First-principles data

Y3Cu2Zn4 (C2/m) by r2SCAN → formation energy from the elements -0.36 eV per atom
C<sub>9</sub>H<sub>9</sub>N<sub>3</sub>O<sub>5</sub> (P-1) by r2SCAN+rVV10 → formation energy from the elements -0.20 eV per atom
ScHf<sub>3</sub> (P6<sub>3</sub>/mmc) by r2SCAN → formation energy from the elements 0.01 eV per atom
Zr2TiIr2 (Immm) by r2SCAN → formation energy from the elements -0.83 eV per atom
Ba<sub>3</sub>MnGe<sub>2</sub>O<sub>8</sub> (P-3m1) by r2SCAN+U → formation energy from the elements -2.62 eV per atom
K<sub>4</sub>TeO<sub>5</sub> (I4) by r2SCAN → formation energy from the elements -1.60 eV per atom
Rb<sub>2</sub>SrPuO<sub>4</sub> (P2/m) by r2SCAN+U → formation energy from the elements -2.67 eV per atom
Ti3Mn2Ge3 (P63/mcm) by r2SCAN → formation energy from the elements -0.52 eV per atom
Co<sub>3</sub>RuS<sub>8</sub> (R-3) by r2SCAN → formation energy from the elements -0.51 eV per atom
YAl<sub>11</sub> (I4<sub>1</sub>/amd) by r2SCAN → formation energy from the elements -0.06 eV per atom
PbIn<sub>2</sub>SnCl<sub>6</sub> (R3) by r2SCAN+rVV10 → formation energy from the elements -1.17 eV per atom
ZrTi<sub>2</sub>Au (P4<sub>2</sub>/mmc) by r2SCAN → formation energy from the elements -0.33 eV per atom
Sr<sub>2</sub>Co<sub>2</sub>O<sub>5</sub> (P4/mmm) by r2SCAN+U → formation energy from the elements -2.08 eV per atom
C<sub>12</sub>H<sub>6</sub>N<sub>4</sub>O<sub>2</sub>S<sub>2</sub> (P2<sub>1</sub>/c) by r2SCAN+rVV10 → formation energy from the elements 0.03 eV per atom
RbPbLaBr6 (P-31c) by r2SCAN+rVV10 → formation energy from the elements -1.77 eV per atom
SrAu<sub>3</sub>Sb (Cmcm) by r2SCAN+rVV10 → formation energy from the elements -0.52 eV per atom
CoTeSe2 (C2/m) by r2SCAN → formation energy from the elements -0.15 eV per atom
Y<sub>4</sub>C<sub>2</sub>SbS (P-6m2) by r2SCAN → formation energy from the elements -1.16 eV per atom
GdHoH<sub>2</sub>I<sub>4</sub> (P-6m2) by r2SCAN+rVV10 → formation energy from the elements -1.39 eV per atom
ordered VTe<sub>1.5</sub>Se<sub>0.5</sub> (Pm) by r2SCAN+rVV10 → formation energy from the elements -0.57 eV per atom
ZnIn6Ga3 (P21/c) by r2SCAN → formation energy from the elements 0.04 eV per atom
Ga2AmCl8 (P2/c) by r2SCAN+rVV10 → formation energy from the elements -1.74 eV per atom
NaCuCl4 (P21/c) by r2SCAN+rVV10 → formation energy from the elements -1.10 eV per atom
La3SnTe2 (Immm) by r2SCAN+rVV10 → formation energy from the elements -1.60 eV per atom